Calculated properties

With DFT-PBEsol, we obtain for hexagonal NaTiO₄B (space group P6̄c2) (compare: mixture) a GGA-PBEsol atomic volume of 11.51 Å³ per atom and a PBEsol formation enthalpy ΔHf at 0 K of -2.606 eV atom⁻¹.
With DFT-r2SCAN, we obtain for tetragonal PaTh₃O₈ (space group P4/mmm) (remark: the magnetic order is undecided) a maximum magnetic moment on an individual atom of 0.76 Bohr magnetons, a magnetization of 0.07 T, an absolute spin polarisation at the Fermi level of 100 % and a FM stabilisation energy against the most favourable competing order of 0.0 meV per magnetic atom.
With DFT-r2SCAN, we obtain for cubic SnIrMn (space group F4̄3m) a net magnetic moment μ of 0.00 μB/atom.
Calculations on rhombohedral NiCo₃Mn₂Si₂ (space group R3m) with DFT-r2SCAN yield a formation energy of -0.49 eV atom⁻¹.
With r²SCAN+U, we obtain for ordered inverse spinel MnMg₂O₄ a bulk modulus B0 of 166 GPa.
Calculations on ZrMnAl (space group P63/mmc) with DFT-r2SCAN yield a maximum magnetic moment on an individual atom of 3.61 Bohr magnetons, a magnetization of 0.00 T, an absolute spin polarisation at the Fermi level of 0.0 % and a FM stabilisation energy against the most favourable competing order of -86.4 meV per magnetic atom.
Calculations on rhombohedral HfEuO₃ (space group R3̄c) with DFT-r2SCAN yield a mass per unit volume of 9.25 g/cm³, an energy above the lowest-energy combination of other phases of 9 meV per atom and a cohesive energy Ec of 7.02 eV atom⁻¹.
With DFT-PBEsol, we obtain for hexagonal CdHgLa (space group P6₃/mmc) a V/N of 25.2 Å³ per atom.
Calculations on Na4Cr3F12 (space group P42/n) with r²SCAN+U yield a mass per unit volume of 3.30 g/cm³ and an energy above the lowest-energy combination of other phases of 53 meV per atom.
Calculations on tetragonal FeZn₃S₄ (space group P4̄m2) with DFT-r2SCAN yield a formation energy of -0.85 eV atom⁻¹.
Calculations on TlFe(SO4)2 (space group C2/m) with a test of r²SCAN+U's magnetic order (no splitting calculated) yield an average altermagnetic spin splitting (HSE06) of 0.000 eV.
Calculations on orthorhombic lithium tetrafluoroaluminate (space group C222₁) with DFT-r2SCAN yield a net magnetic moment μ of 0.00 μB/atom.
With DFT-PBE, we obtain for stranskiite (CuZn₂As₂O₈) a mass per unit volume of 4.75 g/cm³, an energy above the lowest-energy combination of other phases of 0 meV per atom and a cohesive energy Ec of 4.02 eV atom⁻¹. When it is measured, the density is 5.23 g/cm³ (stranskiite, printed as specific gravity).
Calculations on IrSeI (space group Pnma) (no spin) with optB86b-vdW yield a formation energy of -0.10 eV atom⁻¹.
With r²SCAN+rVV10, we obtain for rhombohedral Au₃SeBr (space group R3m) a net magnetic moment μ of 0.00 μB/atom.
With DFT-r2SCAN, we obtain for hexagonal TaHf₂YN₄ (space group P6₃/mmc) a formation energy of -1.71 eV atom⁻¹.
Calculations on cubic Re₃Ta (space group Pm3̄m) (non-spin-polarized) with DFT-r2SCAN yield a bulk modulus B0 of 330 GPa.
Calculations on cubic OsMnSb (space group F4̄3m) with DFT-r2SCAN yield a net magnetic moment μ of 0.00 μB/atom.
Calculations on hexagonal ZnBaGe (space group P6₃/mmc) with DFT-PBE yield a mass per unit volume of 5.41 g/cm³, an energy above the lowest-energy combination of other phases of -52 meV per atom, a cohesive energy Ec of 2.75 eV atom⁻¹ and a Fermi-level density of states of 0.221 per eV per atom.
With r²SCAN+rVV10, we obtain for Tl4CaO3 (space group P3m1) a formation energy of -1.33 eV atom⁻¹.
With r²SCAN+rVV10, we obtain for rhombohedral MnBa₃O₄ (space group R3̄c) a computed smallest direct gap of 0.88 eV.
With a test of r²SCAN+U's magnetic order (no splitting calculated), we obtain for CoCrO4 (space group Cmcm) an average altermagnetic spin splitting (HSE06) of 0.000 eV.
With r²SCAN+U, we obtain for monoclinic WMnTbO₆ (space group P2₁) an incompressibility of 129 GPa, a rigidity modulus of 60 GPa and a Young's modulus (Y) of 157 GPa.
With DFT-r2SCAN, we obtain for Rb2ZnTe2 (space group Ibam) a formation energy of -1.05 eV atom⁻¹.
Calculations on NaYCl4 (space group P-1) with DFT-HSE06 yield a computed band gap Eg of 5.82 eV.
Calculations on Ho3Mg3CuAu2 (space group P-62m) with DFT-r2SCAN yield a formation energy of -0.58 eV atom⁻¹.
With PBE+U, we obtain for CoFeO(AsO4) (space group C2/c) a formation energy of -1.52 eV atom⁻¹.
With rev-vdW-DF2, we obtain for AsBrCl4 (space group P-43m) a mass per unit volume of 2.40 g/cm³ and an energy above the lowest-energy combination of other phases of 113 meV per atom.
With DFT-HSE06, we obtain for MnCrF6 (space group I4/mmm) a computed smallest direct gap of 3.19 eV.
With DFT-HSE06, we obtain for monoclinic TaTl₃O₄ (space group P2₁) a computed smallest direct gap of 3.92 eV, a mass per unit volume of 7.55 g/cm³ and an energy above the lowest-energy combination of other phases of 30 meV per atom.
Calculations on tetragonal AmAsS (space group P4/nmm) with DFT-r2SCAN yield a mass per unit volume of 9.00 g/cm³, a cohesive energy Ec of 4.18 eV atom⁻¹ and a Fermi-level density of states of 0.80 per eV per atom.
With DFT-r2SCAN, we obtain for Mn2GeAs3 (space group Cc) a net magnetic moment μ of 1.50 μB/atom.